YSc₃Ru₂ [P4/mmm] by r2SCAN => volume-normalized absorption cross section of a small nanosphere in water (400–700 nm) 18 μm²/μm³, volume-normalized absorption cross section of a small nanosphere in water (700–1350 nm) 6.0 μm²/μm³
CaSc4O6 [Cmcm] by r2SCAN => volume-normalized absorption cross section of a small nanosphere in water (400–700 nm) 27 μm²/μm³, volume-normalized absorption cross section of a small nanosphere in water (700–1350 nm) 23 μm²/μm³
Hf₃AlCN [P3̄m1] by r2SCAN => volume-normalized absorption cross section of a small nanosphere in water (400–700 nm) 15 μm²/μm³, volume-normalized absorption cross section of a small nanosphere in water (700–1350 nm) 5.5 μm²/μm³
La2PtGa3 [Fmmm] by r2SCAN => volume-normalized absorption cross section of a small nanosphere in water (400–700 nm) 21 μm²/μm³, volume-normalized absorption cross section of a small nanosphere in water (700–1350 nm) 7.3 μm²/μm³